Relaxed structures from a DFT study of these cases:
- interstitial Cl in MoP (P-6m2)
- a neutral Mo vacancy in MoP (P-6m2)
- Cl trapped at a vacancy of Mo in MoP (P-6m2)
- a neutral P vacancy in MoP (P-6m2)
- Cl trapped at a vacancy of P in MoP (P-6m2)
- Cl migration by the interstitial mechanism in MoP (P-6m2); on the way Cl takes a site of P and pushes that atom out

They can include metastable forms, forms that only their symmetry keeps from distorting, and reference structures, such as a clean host or a free molecule. Many lattices were held, and may come from another functional. Learned potentials proposed many of the starting structures, and made any amorphous part.

A supercell (1 Cl, 64 Mo and 64 P atoms), relaxed in r2SCAN:
129
Lattice="0 0 12.725 12.9422 0 0 -6.4711 11.2082 0" pbc="T T T"
Mo -0.003 0.018 0
Mo 3.241 0.018 0
Mo 6.466 0.003 0
Mo 9.712 0.003 0
Mo -1.601 2.788 0
Mo 1.619 2.801 0
Mo 4.84 2.787 0
Mo 8.089 2.781 0
Mo -2.95 5.441 0
Mo 6.186 5.44 0
Mo 0.021 5.596 0
Mo 3.218 5.597 0
Cl 8.089 6.536 0
Mo -1.599 8.416 0
Mo 1.618 8.4 0
Mo 4.835 8.416 0
Mo -4.853 8.733 0
P 0.001 1.868 1.595
P 3.234 1.868 1.595
P 6.457 1.856 1.6
P 9.72 1.858 1.599
P 1.617 4.669 1.595
P 0.015 7.466 1.599
P 3.218 7.466 1.601
P -1.615 10.291 1.6
P 1.617 10.274 1.587
P 4.849 10.292 1.601
P 8.087 4.546 1.666
P -1.536 4.622 1.67
P 4.769 4.622 1.67
P -3.129 7.535 1.666
P 6.363 7.533 1.664
P -4.854 10.37 1.67
Mo 3.252 0.019 3.199
Mo 9.705 0 3.188
Mo 12.927 0.021 3.199
Mo 8.089 2.749 3.203
Mo 1.619 2.801 3.19
Mo 4.844 2.777 3.199
Mo 11.335 2.777 3.199
Mo -3.227 5.599 3.172
Mo 0.026 5.607 3.199
Mo 3.209 5.606 3.199
Mo 6.463 5.598 3.173
Mo -4.853 8.416 3.173
Mo -1.572 8.432 3.203
Mo 1.617 8.407 3.188
Mo 4.809 8.431 3.203
Mo 0.002 11.207 3.187
P 0.006 1.872 4.788
P 3.228 1.872 4.788
P 6.464 1.86 4.791
P 9.711 1.86 4.791
P -1.622 4.672 4.776
P 1.617 4.662 4.788
P 4.854 4.672 4.778
P 8.088 4.67 4.768
P -3.237 7.473 4.768
P 0.009 7.471 4.791
P 3.223 7.472 4.79
P 6.469 7.473 4.768
P -4.855 10.272 4.778
P -1.615 10.284 4.791
P 1.617 10.275 4.781
P 4.847 10.284 4.79
Mo 0.002 -0.001 6.363
Mo 3.235 -0.001 6.363
Mo -1.615 2.803 6.363
Mo 1.618 2.801 6.363
Mo 4.853 2.802 6.363
Mo 8.089 2.802 6.362
Mo 0 5.601 6.363
Mo 3.237 5.602 6.363
Mo 6.479 5.606 6.363
Mo 9.701 5.607 6.362
Mo -1.618 8.406 6.363
Mo 1.619 8.412 6.362
Mo 4.852 8.406 6.363
Mo 8.09 8.398 6.363
Mo 0.006 11.205 6.363
Mo 3.231 11.204 6.362
P 0.006 1.872 7.937
P 3.228 1.872 7.937
P 6.464 1.86 7.934
P 9.711 1.86 7.934
P -1.622 4.672 7.949
P 1.617 4.662 7.937
P 4.854 4.672 7.947
P 0.009 7.471 7.934
P 3.223 7.472 7.936
P -4.855 10.272 7.947
P -1.615 10.284 7.934
P 1.616 10.275 7.944
P 4.847 10.284 7.936
P 8.088 4.67 7.957
P -3.237 7.472 7.957
P 6.469 7.473 7.957
Mo 3.252 0.019 9.526
Mo 9.705 0 9.537
Mo 12.927 0.021 9.526
Mo 8.089 2.749 9.522
Mo 1.619 2.801 9.536
Mo 4.844 2.777 9.526
Mo 11.334 2.777 9.526
Mo 0.026 5.607 9.526
Mo 3.21 5.606 9.526
Mo -1.572 8.432 9.522
Mo 1.617 8.407 9.537
Mo 4.809 8.431 9.523
Mo 0.002 11.207 9.538
Mo -3.227 5.599 9.553
Mo 6.463 5.598 9.552
Mo -4.853 8.416 9.552
P 0.001 1.868 11.13
P 3.234 1.868 11.13
P 6.457 1.856 11.125
P 9.72 1.858 11.126
P 8.087 4.546 11.059
P -1.536 4.622 11.055
P 4.77 4.622 11.055
P 1.617 4.669 11.131
P -3.129 7.536 11.059
P 0.015 7.466 11.126
P 3.218 7.466 11.124
P 6.363 7.534 11.06
P -1.615 10.291 11.125
P 1.617 10.274 11.138
P 4.849 10.292 11.124
P -4.854 10.37 11.056

A supercell (1 Cl, 63 Mo and 64 P atoms), relaxed in r2SCAN:
128
Lattice="0 0 12.725 12.9422 0 0 -6.4711 11.2082 0" pbc="T T T"
Mo 3.222 0.002 0
Cl 11.915 0.59 0
Mo 1.655 2.838 0
Mo 4.846 2.8 0
Mo 8.095 2.798 0
Mo -1.574 2.897 0
Mo -3.237 5.618 0
Mo -0.011 5.595 0
Mo 3.233 5.605 0
Mo 6.468 5.611 0
Mo -1.621 8.407 0
Mo 1.62 8.419 0
Mo 4.84 8.355 0
Mo 8.08 8.416 0
Mo 3.175 11.123 0
Mo -0.013 11.201 0
P 3.234 1.859 1.585
P 6.466 1.867 1.588
P 9.686 1.88 1.604
P -1.627 4.695 1.615
P 1.618 4.697 1.604
P 4.854 4.669 1.592
P 8.087 4.674 1.588
P -3.239 7.488 1.589
P -0.001 7.472 1.586
P 3.212 7.457 1.604
P 6.478 7.476 1.585
P -4.914 10.309 1.6
P -1.634 10.269 1.589
P 1.591 10.269 1.615
P 0.118 1.94 1.725
P 4.849 10.134 1.726
Mo 6.458 0 3.181
Mo -1.613 2.82 3.185
Mo 4.855 2.796 3.182
Mo 8.089 2.801 3.183
Mo 1.675 2.853 3.22
Mo -3.243 5.614 3.181
Mo 0.001 5.616 3.189
Mo 3.233 5.604 3.188
Mo 6.476 5.605 3.182
Mo 4.837 8.33 3.22
Mo -4.848 8.412 3.183
Mo -1.62 8.407 3.181
Mo 1.607 8.398 3.189
Mo -6.459 11.2 3.2
Mo -3.239 11.2 3.183
Mo 3.222 11.194 3.184
P 0.01 1.889 4.786
P 3.256 1.859 4.788
P 6.475 1.868 4.77
P 9.71 1.865 4.771
P -1.626 4.676 4.775
P 1.615 4.695 4.795
P 4.858 4.667 4.774
P 8.09 4.666 4.77
P -3.237 7.473 4.771
P -0.012 7.479 4.776
P 3.212 7.461 4.795
P 6.488 7.458 4.788
P -4.842 10.267 4.779
P -1.62 10.274 4.771
P 1.607 10.277 4.774
P 4.839 10.253 4.786
Mo 6.471 0 6.362
Mo 9.702 0.001 6.362
Mo 1.635 2.812 6.362
Mo 4.871 2.803 6.362
Mo 8.093 2.799 6.362
Mo 11.32 2.805 6.362
Mo -3.236 5.604 6.362
Mo -0.01 5.614 6.362
Mo 3.241 5.6 6.362
Mo 6.479 5.587 6.362
Mo -4.843 8.399 6.362
Mo -1.623 8.409 6.362
Mo 1.604 8.409 6.362
Mo 4.852 8.385 6.362
Mo -6.464 11.203 6.362
Mo -3.225 11.202 6.362
P 0.01 1.89 7.939
P 3.256 1.859 7.937
P 1.615 4.695 7.931
P -0.012 7.479 7.949
P 3.212 7.461 7.93
P 6.488 7.458 7.937
P -4.842 10.267 7.946
P 4.839 10.253 7.939
P 6.475 1.868 7.954
P 9.71 1.865 7.954
P -1.626 4.676 7.95
P 4.858 4.667 7.951
P 8.09 4.666 7.954
P -3.237 7.473 7.954
P -1.62 10.274 7.954
P 1.607 10.277 7.95
Mo 6.458 0 9.543
Mo -1.613 2.82 9.54
Mo 4.855 2.796 9.543
Mo 8.089 2.801 9.542
Mo 1.675 2.853 9.505
Mo -3.243 5.614 9.543
Mo 0.001 5.616 9.536
Mo 3.233 5.604 9.537
Mo 6.476 5.604 9.543
Mo 4.836 8.33 9.505
Mo -4.848 8.412 9.543
Mo -1.62 8.407 9.544
Mo 1.607 8.398 9.536
Mo -6.459 11.2 9.524
Mo -3.239 11.2 9.543
Mo 3.222 11.194 9.54
P 0.119 1.94 11
P 4.85 10.134 11
P 3.235 1.859 11.14
P 6.466 1.867 11.137
P 9.686 1.879 11.121
P -1.627 4.695 11.11
P 1.618 4.697 11.121
P 4.854 4.669 11.133
P 8.087 4.674 11.137
P -3.239 7.487 11.136
P -0.001 7.472 11.139
P 3.212 7.457 11.121
P 6.478 7.476 11.14
P -4.914 10.309 11.125
P -1.634 10.269 11.136
P 1.591 10.269 11.11

A supercell (1 Cl, 64 Mo and 63 P atoms), relaxed in r2SCAN:
128
Lattice="0 0 12.725 12.9422 0 0 -6.4711 11.2082 0" pbc="T T T"
Mo 3.23 0.002 0
Mo 9.715 0.001 -0.001
Mo 0.002 5.594 0
Mo -1.617 8.403 0.001
Mo 1.62 8.403 0
Mo 0.002 11.207 0
Cl -0.002 1.868 1.592
P 3.254 1.867 1.591
P 6.469 1.871 1.591
P 9.685 1.865 1.591
P -1.627 4.687 1.591
P 1.627 4.687 1.591
P 4.856 4.672 1.591
P 8.083 4.672 1.591
P -3.24 7.47 1.591
P 0 7.469 1.591
P 3.238 7.47 1.591
P 6.47 7.466 1.591
P -4.844 10.257 1.591
P -1.62 10.274 1.591
P 1.619 10.274 1.591
P 4.842 10.257 1.591
Mo 3.23 0.002 3.182
Mo 6.473 -0.001 3.181
Mo 9.715 0.001 3.182
Mo 1.657 2.822 3.199
Mo 4.855 2.804 3.184
Mo 8.089 2.803 3.184
Mo 11.286 2.823 3.198
Mo 0.002 5.594 3.182
Mo 3.241 5.601 3.184
Mo 6.472 5.603 3.185
Mo 9.704 5.602 3.184
Mo -1.617 8.403 3.181
Mo 1.621 8.403 3.181
Mo 4.857 8.401 3.184
Mo 8.086 8.402 3.184
Mo 6.473 11.162 3.199
P -0.001 1.868 4.753
P 3.24 1.871 4.778
P 6.47 1.866 4.772
P 9.7 1.871 4.777
P -1.625 4.672 4.777
P 1.624 4.671 4.778
P 4.854 4.67 4.781
P 8.085 4.67 4.78
P -3.236 7.472 4.772
P -0.001 7.469 4.771
P 3.233 7.472 4.774
P 6.47 7.47 4.781
P -4.855 10.267 4.777
P -1.621 10.274 4.769
P 1.619 10.275 4.771
P 4.853 10.267 4.778
Mo 0.001 0.004 6.361
Mo 3.235 -0.001 6.363
Mo 9.71 0 6.363
Mo -1.612 2.797 6.361
Mo 1.614 2.797 6.362
Mo 4.856 2.798 6.364
Mo 8.089 2.799 6.364
Mo -3.234 5.604 6.364
Mo 0.001 5.599 6.363
Mo 3.236 5.604 6.364
Mo 6.472 5.602 6.365
Mo -4.849 8.404 6.364
Mo -1.616 8.405 6.361
Mo 1.618 8.405 6.362
Mo 4.852 8.404 6.364
Mo 0.001 11.205 6.362
P -0.002 1.868 7.953
P 3.231 1.867 7.953
P 6.471 1.862 7.953
P 9.709 1.868 7.953
P -1.618 4.666 7.953
P 1.615 4.666 7.953
P 4.851 4.668 7.953
P 8.089 4.668 7.953
P -3.232 7.473 7.953
P -0.001 7.469 7.953
P 3.23 7.474 7.953
P 6.471 7.473 7.953
P -4.856 10.277 7.953
P -1.62 10.274 7.953
P 1.618 10.275 7.953
P 4.854 10.277 7.953
Mo 0.001 0.004 9.545
Mo 3.235 -0.001 9.543
Mo 9.71 0 9.543
Mo -1.612 2.797 9.545
Mo 1.614 2.797 9.545
Mo 4.856 2.798 9.543
Mo 8.089 2.799 9.543
Mo -3.234 5.604 9.543
Mo 0.001 5.599 9.543
Mo 3.236 5.604 9.543
Mo 6.473 5.602 9.541
Mo -4.849 8.404 9.543
Mo -1.616 8.405 9.545
Mo 1.618 8.405 9.544
Mo 4.852 8.404 9.542
Mo 0.001 11.205 9.545
P 3.24 1.871 11.129
P 6.47 1.866 11.135
P 9.7 1.871 11.129
P -1.625 4.672 11.129
P 1.623 4.672 11.129
P 4.854 4.67 11.126
P 8.086 4.671 11.127
P -3.236 7.472 11.135
P -0.001 7.468 11.135
P 3.233 7.472 11.133
P 6.47 7.469 11.125
P -4.855 10.267 11.129
P -1.621 10.274 11.138
P 1.619 10.275 11.135
P 4.853 10.266 11.128
P -0.002 1.867 11.154
Mo 1.657 2.821 12.707
Mo 4.855 2.804 12.723
Mo 8.089 2.804 12.723
Mo 11.286 2.823 12.708
Mo 3.241 5.601 12.723
Mo 6.472 5.603 12.722
Mo 9.704 5.601 12.723
Mo 4.857 8.401 12.723
Mo 8.086 8.402 12.723
Mo 6.473 11.163 12.707
